When Cu4Li2Na2S5 (#166) (wavelength: 800, thickness: 10) is calculated with DFT (r2SCAN), the reflectance difference between polarizations at 800 nm is 57 points. When BaN6 (#176) (wavelength: 800, thickness: 10) is calculated with DFT (PBEsol), the reflectance difference between polarizations at 800 nm is 25 points. When Ba6Na23B30 (#123) (wavelength: 800, thickness: 10) is calculated with DFT (r2SCAN), the reflectance difference between polarizations at 800 nm is 6 points.